{"formula": "1T-platinum(IV) selenide", "case": "neutral platinum vacancy (V_Pt), 27-atom cell, Pt-rich", "xc": "PBE+D3(BJ)", "ΔEf [eV]": 2.2}